{"compound": "NbTe3", "space_group": "Cmcm", "system": "two-dimensional structure, 1 monolayer", "method": "r2SCAN+D3(BJ)", "vacuum work function [eV]": 4.95}
{"compound": "MoRu2", "system": "(0001) film, about 13 Å thick", "method": "GGA-PBEsol", "vacuum work function [eV]": 4.73}
{"compound": "Mo4Cr", "space_group": "I4/m", "system": "(110) face, film 14.6 angstroms in thickness", "method": "GGA-PBEsol", "vacuum work function [eV]": 4.08}
{"compound": "SrPdAl3", "system": "(100) film, about 13 Å thick, with Sn for the outermost Al", "method": "mBEEF", "vacuum work function [eV]": 4.03}